r²SCAN+U gives Rb2MnO3 (C2/c) a mass density of 4.34 g cm⁻³ and a ΔE vs. competing phases of 75 meV atom⁻¹.
r²SCAN+rVV10 predicts that Rb3LuCl6 (P21/c) has a mass density of 3.30 g cm⁻³ and an E_coh per atom of 3.98 eV/atom.
r²SCAN+U+rVV10 gives HgFeF6 (P-1) a mass density of 5.77 g cm⁻³ and a ΔE vs. competing phases of 29 meV atom⁻¹.
DFT-r2SCAN gives ScAl3P4 (P-43m) a mass density of 2.37 g cm⁻³ and an E_coh per atom of 4.33 eV/atom.
DFT-r2SCAN gives CuMnVO4 (Imma) a mass density of 4.98 g cm⁻³, a ΔE vs. competing phases of 54 meV atom⁻¹ and an E_coh per atom of 5.27 eV/atom.
DFT-r2SCAN predicts that SrNiPt2Si2 (Cmmm) has a mass density of 9.98 g cm⁻³, an E_coh per atom of 5.33 eV/atom and a total DOS at the Fermi energy of 0.54 per eV per atom.
DFT-r2SCAN predicts that Li2CuP (F-43m) has a mass density of 3.80 g cm⁻³, a ΔE vs. competing phases of 78 meV atom⁻¹ and an E_coh per atom of 3.17 eV/atom.
DFT-r2SCAN gives NaGeOsO5 (C2/c) a mass density of 6.27 g cm⁻³, a ΔE vs. competing phases of -2 meV atom⁻¹ and an E_coh per atom of 5.00 eV/atom.
DFT-r2SCAN predicts that Sc2Si2B (Cmmm) has a mass density of 3.22 g cm⁻³, a ΔE vs. competing phases of 176 meV atom⁻¹, an E_coh per atom of 5.33 eV/atom and a total DOS at the Fermi energy of 0.31 per eV per atom.
DFT-PBEsol gives NaLi2AlH6 (P-3) a mass density of 1.20 g cm⁻³.
DFT-r2SCAN predicts that UIr2Si2 (I4/mmm) has a mass density of 13.64 g cm⁻³, a ΔE vs. competing phases of -98 meV atom⁻¹, an E_coh per atom of 6.79 eV/atom and a total DOS at the Fermi energy of 0.38 per eV per atom.
DFT-r2SCAN gives Li8Fe3N6 (C2/c) a mass density of 3.11 g cm⁻³, a ΔE vs. competing phases of 34 meV atom⁻¹, an E_coh per atom of 3.76 eV/atom and a total DOS at the Fermi energy of 0.27 per eV per atom.